Calculated properties

amorphous SiO2 with 4.1 Si-CH3 per nm², etch step (*O)3Si(CH3) + HF(g) + HF(g) → (*O)2SiF(CH3) + *OH + HF(g) (HF breaking the Si-O back bond, with a second HF as the proton's relay), at the Si that starts bonded to O at 1.62, O at 1.64, O at 1.67 and C at 1.85 Å, whose 1.62 Å bond breaks, 1.45 nm² cell; rev-vdW-DF2//r2SCAN+rVV10 (remark: not checked against measurements; a better way to the gas may need less; may include the release of crowding strain; one patch of a glass that a learned potential made; one site of one small amorphous model); E<sub>des</sub> of the gaseous product: 0.36 eV
O_i in low-density a-InGaZnO<sub>4</sub> (ρ = 5.53 g/cm³), where, in charge state 0, a peroxide bond joins an O with 2.29 and 2.29 Å bonds to In and an O with 2.12, 2.22 and 2.31 Å bonds to In; DD-PBE0 (remark: a learned potential made the glass; not checked against measurements, and a related check on crystals missed; one site in one model); (2-/0) transition level below the conduction band: 1.69 eV; (2-/0) transition level above the valence band: 1.79 eV
hexagonal niobium disilicide (NbSi<sub>2</sub>) [No. 180], Si_Nb-V_Nb pair; RPBE + transition-state theory with r2SCAN vibrations (remark: the same calculation in r2SCAN missed its lab check on diffusion in compounds; a lower path may exist); base-10 logarithm of the point-defect diffusivity (cm²/s) at 300 °C for migration within the basal plane: -37.5
isolated Ru adatom at the A step of stepped Ru(0001), the step having a square microfacet and Mg in every third edge site; transition-state theory on PBEsol (remark: the same calculation in r2SCAN+rVV10 missed its lab check on barriers; the adatom is metastable, as it's lower once it enters or rearranges the surface; the added element's arrangement is assumed; the prefactor is assumed, and may be tenfold off); step-edge exchange rate per path for adatom descent at 25 °C: 1900 s⁻¹; step-edge exchange rate per path for adatom descent at 100 °C: 130000 s⁻¹; step-edge exchange rate per path for adatom descent at 250 °C: 1.7e+07 s⁻¹; step-edge exchange rate per path for adatom descent at 400 °C: 2.6e+08 s⁻¹
bare Si(100), with buckled dimers (p(2×2)), reaction Si3H8 → SiH2(SiH3)* + SiH3*, 1.18 nm² cell; rev-vdW-DF2//r2SCAN+rVV10 (remark: not checked against measurements); reaction energy to the adsorbed products, relative to the separated reactants: -2.60 eV
gaseous Hf(NMe2)2(OEt)⁻, singlet, anion of: bis(dimethylamido)(ethoxo)hafnium; ωB97X-D3(BJ); zero-point energy correction: 6.286 eV
a-HfO<sub>2</sub> with a surface OH coverage of 6.7 per nm², bis(cyclopentadienyl)dimethylhafnium adsorbed on a full inhibitor layer of aniline (bound by aniline + OH* → C6H6N* + H2O; 4.2 per nm²), less one molecule per cell,, 1.19 nm² supercell; optB88-vdW//r2SCAN+rVV10 (remark: not checked against measurements; one patch of a glass that a learned potential made); E<sub>ads</sub> of the molecule (negative = bound): -0.97 eV
β-silicon nitride, silicon-site vacancy, M<sub>tot</sub> = 2 μ_B at q = 0, M<sub>tot</sub> = 1 μ_B at q = -1; DD-r2SCAN (remark: such values missed their lab check); vertical PL energy, conduction band electron captured by the defect at q = 0: 4.19 eV; vertical absorption energy for exciting an electron from the defect at charge -1 to the conduction band: 6.02 eV; vertical emission energy for recombination of a valence band hole with the defect in charge state -1: 0.93 eV; E<sub>abs</sub> for hole photoemission to the valence band from q = 0 (vertical): 2.76 eV
SiHOH/Mo(321); rev-vdW-DF2 (remark: some starts fell apart, so it may be short-lived); shortest Si-Mo distance (adsorbate Si, surface Mo): 2.55 Å; shortest H-Mo distance (adsorbate H, surface Mo): 1.83 Å; oxygen–hydrogen bond length in the adsorbate: 0.97 Å; oxygen–silicon bond length in the adsorbate: 1.68 Å; silicon–hydrogen bond length in the adsorbate: 1.73 Å
Σ3 (112)[1-10] symmetric tilt grain boundary of CsCl-structured RuAl with substitutional Co on Ru sites, 4.59 solutes per nm² of boundary; PBEsol + Landauer transport (remark: the same calculation in r2SCAN missed its lab check on pure metals' clean boundaries; the solute changed the boundary's structure; what a magnetic solute adds depends strongly on the functional; may not be converged); RA_↑: 2.60 fΩ m²; RA of the spin-down channel alone: 1.77 fΩ m²
gas-phase reaction Zr(NEtMe)4 + HF → ZrF(NEtMe)3 + HNEtMe; ωB97M(2)//PBE0-D3(BJ) (remark: not checked against measurements); reaction enthalpy change, ΔH<sub>rxn</sub> (298 K): -127.6 kJ/mol